Compound; Space group; Case; Method; Remark; Result; observed
CaAgO2; C2/m; -; hybrid DFT (HSE06); -; volume 14 A^3/atom; -
tetragonal BaMgLaRuO6; I-4; Sr_Ba defect, 1 of 4 replaced; evGW0@r²SCAN; not the ground state; "calculated maximum gap around the Fermi energy 2.374 eV; calculated occupied-unoccupied gap 2.374 eV"; -
monoclinic HfTiV8Si6; C2; neutral Va_Si defect (10-fold site), supercell size: 32 atoms; HISS; -; N(E) within ~0.4 eV of EF 0.481 states/eV per atom; -
hexagonal Y2MnGa3; P6_3/mmc; Cu_Mn defect, 25% Cu doping; r²SCAN+rVV10; -; "N(E) within ~0.4 eV of EF 0.567 states/eV per atom; spin polarisation in the vicinity of the Fermi level 1.63 %; total magnetization of the cell 9.467 μ_B; maximum atom-resolved spin moment 3.766 μ_B"; -
kesterite Cu2ZnGeTe4; -; Co_Cu defect (site 2 of 2), 1 of 10 replaced; TM; doubtful: the moment doesn't fit the electron count, so bands are partly filled on this k-mesh; "total magnetization of the cell 2.318 μ_B; maximum atom-resolved spin moment 1.950 μ_B"; -
orthorhombic MoSeTe; Imm2; Bi_Se defect (site 2 of 2), 1 of 8 replaced; r²SCAN+rVV10; -; "lattice constant a 3.429 Å; b-axis lattice constant 28.01 Å; lattice parameter c 5.917 Å; mean distance between the dopant and its 3 nearest neighbours 2.867 Å; per-atom volume change ΔV/V0 1.874 %"; -
rhombohedral Cd4HgS2Se3; R3m; -; PET-MAD-S 1.6+D3(BJ) (machine-learned potential); -; volume 27 A^3/atom; -
C14 Be2W; P6_3/mmc; Zr_W defect, 1 of 12 replaced; PET-OMat-S (machine-learned potential); -; substitution energy E_sub 1.3 eV; -
tetragonal TiAg2Al9; P4/mmm; neutral Va_Al defect (site 2 of 4), supercell size: 48 atoms; r²SCAN+D3(BJ); -; N(E) within ~0.4 eV of EF 0.397 states/eV per atom; -
trigonal HgGeSe; P3m1; -; optB88-vdW; -; N(E) within ~0.4 eV of EF 0.193 states/eV per atom; -
tetragonal U3Al2Si3; I4cm; Nb_U defect (10-fold site), 1 of 12 replaced; DFT (PBEsol); -; substitution energy E_sub -1.2 eV; -
tetragonal CdAs2; I4_122; -; r²SCAN+D3(BJ); -; "calculated maximum gap around the Fermi energy 0.629 eV; calculated occupied-unoccupied gap 0.629 eV"; band gap 1.0 eV (approximate value, crystalline)
hexagonal Zr4GaPN2(11-20) slab; P-6m2; 6.6 Å slab; DFT (r2SCAN); -; surface formation energy 1.8 J m⁻²; -
chalcopyrite CdGeAs2; I-42d; -; hybrid DFT (HSE06); -; mh* (harmonic average over directions) 0.076 mₑ; hole mass 0.3 m_e (chalcopyrite, 300 K)
FeCo2B; -; (010)-oriented film, thickness ~10 Å, Pd replacing the outermost Co atoms; DFT (r2SCAN); -; vacuum work function 4.4 eV; -
hexagonal FrYO2; P6_3/mmc; F_O defect, 1 of 16 replaced; DFT (PBEsol); doubtful: the cell isn't fully relaxed; substitution energy E_sub 0.2 eV; -
tetragonal Sr2Cu3NiAs4; P-4m2; neutral Va_As defect (site 2 of 3), supercell size: 30 atoms, reference: pure elements; DFT (r2SCAN); -; formation enthalpy 0.6 eV; -
monoclinic BeP2(001) slab; P2_1/c; 10.3 Å slab; HSE12s; -; calculated smallest direct gap 0.834 eV; -
rhombohedral PdNi3GeSi3; R3; neutral Pd_Ni defect, supercell size: 32 atoms; DFT (PBEsol); doubtful: the average over energy may be far from the value at the Fermi level itself, and can even change the other way; N(E) within ~0.4 eV of EF 0.395 states/eV per atom; -
tetragonal Ca4InSb; P4/mmm; -; DFT-LDA; -; N(E) within ~0.4 eV of EF 0.460 states/eV per atom; -
TiRu2Ni3Al4; -; (110)-oriented film, with a thickness of about 8 Å; DFT (r2SCAN); -; N(E) within ~0.2 eV of EF 0.544 states/eV per atom; -
orthorhombic V3Ni4Si4; Immm; Ga_Si defect (8-fold site), 1 of 12 replaced; DFT (r2SCAN); -; "N(E) within ~0.4 eV of EF 0.638 states/eV per atom; spin polarisation in the vicinity of the Fermi level 23.33 %; total magnetization of the cell 10.89 μ_B; maximum atom-resolved spin moment 1.271 μ_B"; -
Y2Pt6Al; C2/m; (001) surface, 6.0 Å film; hybrid DFT (HSE06); doubtful: it includes the strain energy of another functional's geometry; surface formation energy 0.9 J m⁻²; -
hexagonal Bi2Ge3O9; P6_3/m; Ni_Ge defect, 1 of 6 replaced; hybrid DFT (HSE06); -; substitution energy E_sub 4.8 eV; -
monoclinic Cs2Rb2AgAuP2; C2; -; DFT (r2SCAN); -; volume 33 A^3/atom; -
Cu2GeS3; Imm2; (100) surface, 9.4 Å film; N12; -; electron affinity χ 4.7 eV; -
rhombohedral Y8GaTe4S3; R-3m; neutral N_i defect, supercell size: 32 atoms, reference: pure elements; vdW-DF; doubtful: it includes the strain energy of another functional's geometry; formation enthalpy -1.1 eV; -
orthorhombic Ti5Ru6Al; Immm; -; PET-OMat-S (machine-learned potential); -; formation enthalpy -0.8 eV per atom; -
Zr2Sn3S5Se5; P1; P substituting for S (site 1 of 5), 1 in 10; PET-MAD-S 1.6+D3(BJ) (machine-learned potential); -; substitution energy E_sub 2.2 eV; -
YInO3; Pnma; (100) surface, 5.8 Å film; HISS; -; valence band maximum below the vacuum level 7.2 eV; -
monoclinic PdCo3SiGe3(010) slab; Cm; 5.4 Å slab; hybrid DFT (HSE06); -; vacuum work function 4.8 eV; -
orthorhombic Mg5Zn2O7; Immm; Ca_Mg defect (site 1 of 3), 10% Ca doping; hybrid DFT (HSE06); -; "lattice constant a 3.021 Å; b-axis lattice constant 4.269 Å; lattice parameter c 21.14 Å; mean distance between the dopant and its 6 nearest neighbours 2.246 Å; per-atom volume change ΔV/V0 3.414 %"; -